Relaxed structures from a DFT study of TaCl5 adsorbed on Al-terminated Al3Ta(110) precovered with 17.2 Al per nm²

They can include metastable forms and reference structures, such as a clean host or a free molecule. Learned potentials proposed many of the starting structures, and made any amorphous part.

A slab (Al90Cl5Ta19), relaxed in rev-vdW-DF2 with the first 48 atoms held:
114
Lattice="10.8783 0 0 -2.7196 12.8247 0 0 0 30" pbc="T T F"
Al 1.36 2.138 6
Al 4.079 2.138 6
Al 6.799 2.138 6
Al 9.518 2.138 6
Al -1.36 6.412 6
Al 1.36 6.412 6
Al 4.079 6.412 6
Al 6.799 6.412 6
Al -1.36 10.687 6
Al 1.36 10.687 6
Al 4.079 10.687 6
Al 6.799 10.687 6
Al 0 0 7.36
Ta 2.72 0 7.36
Al 5.439 0 7.36
Ta 8.159 0 7.36
Ta 0 4.275 7.36
Al 2.72 4.275 7.36
Ta 5.439 4.275 7.36
Al 8.159 4.275 7.36
Al 0 8.55 7.36
Ta 2.72 8.55 7.36
Al 5.439 8.55 7.36
Ta 8.159 8.55 7.36
Al 1.36 2.138 8.72
Al 4.079 2.138 8.72
Al 6.799 2.138 8.72
Al 9.518 2.138 8.72
Al -1.36 6.412 8.72
Al 1.36 6.412 8.72
Al 4.079 6.412 8.72
Al 6.799 6.412 8.72
Al -1.36 10.687 8.72
Al 1.36 10.687 8.72
Al 4.079 10.687 8.72
Al 6.799 10.687 8.72
Ta 0 0 10.079
Al 2.72 0 10.079
Ta 5.439 0 10.079
Al 8.159 0 10.079
Al 0 4.275 10.079
Ta 2.72 4.275 10.079
Al 5.439 4.275 10.079
Ta 8.159 4.275 10.079
Ta 0 8.55 10.079
Al 2.72 8.55 10.079
Ta 5.439 8.55 10.079
Al 8.159 8.55 10.079
Al 1.356 2.14 11.442
Al 4.078 2.137 11.443
Al 6.796 2.136 11.421
Al 9.517 2.135 11.435
Al -1.357 6.416 11.442
Al 1.358 6.41 11.441
Al 4.08 6.411 11.426
Al 6.799 6.421 11.437
Al -1.359 10.69 11.443
Al 1.358 10.688 11.439
Al 6.793 10.689 11.443
Al 4.079 10.684 11.454
Ta 5.448 4.278 12.724
Ta 2.721 8.54 12.71
Ta 2.707 0.006 12.764
Ta 8.149 0.019 12.781
Ta 0.003 4.27 12.779
Ta 8.164 8.569 12.753
Al 2.73 4.301 12.94
Al 8.161 4.31 12.888
Al 0.01 8.538 12.948
Al 2.703 12.81 12.923
Al 8.144 12.82 12.891
Al 5.435 8.555 12.964
Al 9.532 2.142 14.132
Al 6.804 2.178 14.103
Al 4.084 6.417 14.133
Al 1.373 2.151 14.158
Al 4.097 2.16 14.171
Al 1.361 6.411 14.179
Al -1.343 6.458 14.181
Al 6.796 6.472 14.161
Al -1.342 10.684 14.161
Al 1.381 10.663 14.17
Al 4.098 10.671 14.196
Al 6.793 10.698 14.168
Al 5.442 4.36 15.542
Al 2.757 8.522 15.508
Al 8.162 8.596 15.595
Al 0.201 12.809 15.602
Al 8.3 0.099 15.665
Al 0.031 4.259 15.651
Al 8.165 4.445 15.656
Al 5.609 0.039 15.767
Al -2.513 12.813 15.76
Al 2.76 4.296 15.88
Al 0.056 8.575 15.973
Al 5.384 8.769 16.117
Al 4.156 2.15 16.947
Al 9.622 2.179 16.91
Al 6.726 2.283 16.909
Al 1.569 10.687 16.949
Al 6.95 10.706 16.917
Al 1.513 2.1 17.003
Al -1.362 6.447 16.991
Al 1.374 6.406 17.014
Al 4.093 6.469 16.981
Al 6.786 6.51 16.962
Al -1.124 10.775 17.044
Al 4.21 10.955 17.197
Ta 10.049 0.02 18.558
Cl 7.965 3.044 18.675
Cl 4.931 12.316 19.038
Cl 1.102 1.797 19.184
Cl -1.482 11.431 19.204
Cl 9.913 0.249 20.898

A slab (Al90Cl5Ta19), relaxed in rev-vdW-DF2 with the first 48 atoms held:
114
Lattice="10.8783 0 0 -2.7196 12.8247 0 0 0 30" pbc="T T F"
Al 1.36 2.138 6
Al 4.079 2.138 6
Al 6.799 2.138 6
Al 9.518 2.138 6
Al -1.36 6.412 6
Al 1.36 6.412 6
Al 4.079 6.412 6
Al 6.799 6.412 6
Al -1.36 10.687 6
Al 1.36 10.687 6
Al 4.079 10.687 6
Al 6.799 10.687 6
Al 0 0 7.36
Ta 2.72 0 7.36
Al 5.439 0 7.36
Ta 8.159 0 7.36
Ta 0 4.275 7.36
Al 2.72 4.275 7.36
Ta 5.439 4.275 7.36
Al 8.159 4.275 7.36
Al 0 8.55 7.36
Ta 2.72 8.55 7.36
Al 5.439 8.55 7.36
Ta 8.159 8.55 7.36
Al 1.36 2.138 8.72
Al 4.079 2.138 8.72
Al 6.799 2.138 8.72
Al 9.518 2.138 8.72
Al -1.36 6.412 8.72
Al 1.36 6.412 8.72
Al 4.079 6.412 8.72
Al 6.799 6.412 8.72
Al -1.36 10.687 8.72
Al 1.36 10.687 8.72
Al 4.079 10.687 8.72
Al 6.799 10.687 8.72
Ta 0 0 10.079
Al 2.72 0 10.079
Ta 5.439 0 10.079
Al 8.159 0 10.079
Al 0 4.275 10.079
Ta 2.72 4.275 10.079
Al 5.439 4.275 10.079
Ta 8.159 4.275 10.079
Ta 0 8.55 10.079
Al 2.72 8.55 10.079
Ta 5.439 8.55 10.079
Al 8.159 8.55 10.079
Al 1.36 2.139 11.441
Al 4.078 2.138 11.442
Al 6.798 2.14 11.439
Al 9.518 2.14 11.44
Al -1.359 6.413 11.441
Al 1.359 6.412 11.437
Al 4.08 6.412 11.437
Al 6.801 6.414 11.445
Al -1.355 10.685 11.438
Al 1.357 10.684 11.443
Al 4.076 10.688 11.434
Al 6.799 10.689 11.433
Ta 8.155 -0.001 12.739
Ta 0 4.276 12.728
Ta 5.441 4.279 12.729
Ta 2.717 8.545 12.725
Ta 2.716 0.002 12.751
Ta 8.167 8.562 12.764
Al -0.003 0.013 12.928
Al 5.434 0.006 12.937
Al 2.719 4.283 12.943
Al 8.161 4.287 12.945
Al 5.438 8.55 12.928
Al 0.007 8.543 12.956
Al -1.347 10.691 14.143
Al 4.072 10.691 14.139
Al 6.795 10.701 14.142
Al 1.362 2.156 14.177
Al 4.084 2.151 14.175
Al 6.802 2.153 14.164
Al 9.513 2.157 14.171
Al -1.357 6.42 14.172
Al 1.358 6.42 14.167
Al 4.081 6.413 14.168
Al 6.808 6.416 14.186
Al 1.36 10.676 14.181
Al 2.714 8.564 15.543
Al 2.748 0.034 15.586
Al 8.152 0.007 15.564
Al -0.007 4.301 15.551
Al 5.453 4.287 15.551
Al 8.2 8.6 15.621
Al 0.002 0.057 15.782
Al 5.447 8.537 15.798
Al 5.462 0.052 15.869
Al 2.723 4.304 15.882
Al 8.163 4.313 15.917
Al 0.021 8.653 16.007
Al 4.092 10.7 16.94
Al 6.785 10.709 16.926
Al 9.52 2.149 16.998
Al 1.358 2.168 17.003
Al 4.083 2.177 17.003
Al 6.809 2.179 16.994
Al -1.338 6.438 16.988
Al 1.368 6.445 16.995
Al 4.092 6.439 17.001
Al 6.809 6.457 17.017
Al 1.434 10.735 16.995
Al -1.279 10.821 17.101
Cl -1.614 11.37 19.285
Cl 7.47 8.452 19.409
Cl 8.802 0.038 19.473
Ta 6.675 10.627 19.769
Cl 4.552 9.901 20.278
Cl 7.562 10.889 21.882

A slab (Al90Cl5Ta19), relaxed in rev-vdW-DF2 with the first 48 atoms held:
114
Lattice="10.8783 0 0 -2.7196 12.8247 0 0 0 30" pbc="T T F"
Al 1.36 2.138 6
Al 4.079 2.138 6
Al 6.799 2.138 6
Al 9.518 2.138 6
Al -1.36 6.412 6
Al 1.36 6.412 6
Al 4.079 6.412 6
Al 6.799 6.412 6
Al -1.36 10.687 6
Al 1.36 10.687 6
Al 4.079 10.687 6
Al 6.799 10.687 6
Al 0 0 7.36
Ta 2.72 0 7.36
Al 5.439 0 7.36
Ta 8.159 0 7.36
Ta 0 4.275 7.36
Al 2.72 4.275 7.36
Ta 5.439 4.275 7.36
Al 8.159 4.275 7.36
Al 0 8.55 7.36
Ta 2.72 8.55 7.36
Al 5.439 8.55 7.36
Ta 8.159 8.55 7.36
Al 1.36 2.138 8.72
Al 4.079 2.138 8.72
Al 6.799 2.138 8.72
Al 9.518 2.138 8.72
Al -1.36 6.412 8.72
Al 1.36 6.412 8.72
Al 4.079 6.412 8.72
Al 6.799 6.412 8.72
Al -1.36 10.687 8.72
Al 1.36 10.687 8.72
Al 4.079 10.687 8.72
Al 6.799 10.687 8.72
Ta 0 0 10.079
Al 2.72 0 10.079
Ta 5.439 0 10.079
Al 8.159 0 10.079
Al 0 4.275 10.079
Ta 2.72 4.275 10.079
Al 5.439 4.275 10.079
Ta 8.159 4.275 10.079
Ta 0 8.55 10.079
Al 2.72 8.55 10.079
Ta 5.439 8.55 10.079
Al 8.159 8.55 10.079
Al 1.364 2.141 11.432
Al 4.081 2.136 11.448
Al 6.795 2.136 11.448
Al 9.515 2.142 11.433
Al -1.36 6.412 11.43
Al 1.364 6.415 11.442
Al 6.795 6.41 11.442
Al -1.356 10.683 11.433
Al 1.364 10.688 11.448
Al 4.078 10.689 11.448
Al 6.794 10.683 11.433
Al 4.079 6.412 11.453
Ta 8.15 0.003 12.742
Ta 0.002 4.282 12.716
Ta 8.157 8.542 12.716
Ta 0.009 12.822 12.742
Ta 5.436 4.267 12.78
Ta 2.723 8.557 12.78
Al 0 0 12.906
Al 5.439 -0.001 12.921
Al 8.16 4.281 12.945
Al -0.001 8.543 12.946
Al 2.717 4.292 12.958
Al 5.442 8.532 12.958
Al 1.36 2.162 14.134
Al 9.518 2.159 14.142
Al -1.36 6.412 14.147
Al -1.359 10.665 14.141
Al 6.799 10.662 14.135
Al 4.085 2.098 14.18
Al 6.794 2.1 14.182
Al 1.368 6.429 14.179
Al 4.079 6.412 14.206
Al 6.791 6.395 14.179
Al 1.364 10.724 14.181
Al 4.074 10.726 14.179
Al 0.011 4.315 15.518
Al 8.148 8.509 15.517
Al 2.7 0.02 15.597
Al 5.459 12.804 15.597
Al 0 -0.001 15.744
Al 5.436 4.201 15.671
Al 2.723 8.624 15.671
Al 8.169 4.208 15.906
Al -0.01 8.616 15.908
Al 5.439 0 16.039
Al 2.718 4.282 15.953
Al 5.441 8.541 15.953
Al 1.323 2.149 16.896
Al 9.572 2.114 16.91
Al -1.413 10.709 16.91
Al 6.835 10.674 16.896
Al -1.36 6.411 16.987
Al 4.079 6.412 17.016
Al 6.815 6.371 16.996
Al 1.345 6.453 16.996
Al 6.85 2.043 17.078
Al 4.035 2.073 17.07
Al 1.307 10.782 17.078
Al 4.124 10.752 17.07
Ta 5.439 -0.001 18.988
Cl 3.714 1.739 19.366
Cl 7.162 1.742 19.377
Cl 0.999 11.079 19.376
Cl 4.443 11.082 19.366
Cl 5.439 -0.001 21.39

A slab (Al90Cl5Ta19), relaxed in rev-vdW-DF2 with the first 48 atoms held:
114
Lattice="10.8783 0 0 -2.7196 12.8247 0 0 0 30" pbc="T T F"
Al 1.36 2.138 6
Al 4.079 2.138 6
Al 6.799 2.138 6
Al 9.518 2.138 6
Al -1.36 6.412 6
Al 1.36 6.412 6
Al 4.079 6.412 6
Al 6.799 6.412 6
Al -1.36 10.687 6
Al 1.36 10.687 6
Al 4.079 10.687 6
Al 6.799 10.687 6
Al 0 0 7.36
Ta 2.72 0 7.36
Al 5.439 0 7.36
Ta 8.159 0 7.36
Ta 0 4.275 7.36
Al 2.72 4.275 7.36
Ta 5.439 4.275 7.36
Al 8.159 4.275 7.36
Al 0 8.55 7.36
Ta 2.72 8.55 7.36
Al 5.439 8.55 7.36
Ta 8.159 8.55 7.36
Al 1.36 2.138 8.72
Al 4.079 2.138 8.72
Al 6.799 2.138 8.72
Al 9.518 2.138 8.72
Al -1.36 6.412 8.72
Al 1.36 6.412 8.72
Al 4.079 6.412 8.72
Al 6.799 6.412 8.72
Al -1.36 10.687 8.72
Al 1.36 10.687 8.72
Al 4.079 10.687 8.72
Al 6.799 10.687 8.72
Ta 0 0 10.079
Al 2.72 0 10.079
Ta 5.439 0 10.079
Al 8.159 0 10.079
Al 0 4.275 10.079
Ta 2.72 4.275 10.079
Al 5.439 4.275 10.079
Ta 8.159 4.275 10.079
Ta 0 8.55 10.079
Al 2.72 8.55 10.079
Ta 5.439 8.55 10.079
Al 8.159 8.55 10.079
Al 1.366 2.143 11.45
Al 4.075 2.136 11.437
Al 6.796 2.136 11.439
Al 9.518 2.141 11.44
Al 1.367 6.413 11.436
Al 4.077 6.409 11.446
Al 6.795 6.409 11.441
Al 9.518 6.41 11.431
Al -1.357 10.68 11.437
Al 1.362 10.688 11.448
Al 6.79 10.682 11.434
Al 4.079 10.687 11.451
Ta 0.014 4.279 12.72
Ta 8.149 8.536 12.72
Ta 0 12.818 12.723
Ta 8.149 0.002 12.754
Ta 5.435 4.257 12.773
Ta 2.728 8.558 12.778
Al 8.166 4.273 12.944
Al -0.002 8.526 12.934
Al 2.711 12.812 12.933
Al 8.155 12.812 12.906
Al 2.723 4.282 12.978
Al 5.439 8.518 12.974
Al 6.804 10.638 14.149
Al 1.374 2.148 14.187
Al 4.072 2.093 14.157
Al 6.807 2.12 14.155
Al 9.539 2.132 14.171
Al 1.374 6.425 14.162
Al 4.085 6.397 14.186
Al 6.795 6.376 14.177
Al 9.522 6.388 14.151
Al -1.349 10.634 14.15
Al 1.383 10.689 14.184
Al 4.088 10.701 14.195
Al 0.088 4.277 15.512
Al 8.161 8.477 15.524
Al 0.092 12.756 15.523
Al 5.36 4.151 15.629
Al 5.547 12.727 15.585
Al 2.787 8.548 15.662
Al -2.618 12.723 15.722
Al 0.026 8.508 15.848
Al 8.215 4.125 15.879
Al 2.799 12.564 16.029
Al 5.478 8.473 16.099
Al 2.637 3.937 16.398
Al 4.198 1.899 16.939
Al -1.305 10.612 16.934
Al 6.937 10.608 16.94
Al 9.717 2.018 16.951
Al 6.824 6.249 16.998
Al 1.366 6.347 16.988
Al 4.058 6.276 16.978
Al 9.524 6.336 16.997
Al 6.972 1.949 17.06
Al 1.374 10.57 17.131
Al 4.283 10.707 17.179
Al 1.485 1.659 17.309
Ta 4.993 0.052 18.917
Cl 2.48 0.47 19.172
Cl 6.493 2.108 19.294
Cl 4.476 11.721 19.297
Cl 1.434 10.497 19.428
Cl 4.888 0.263 21.264
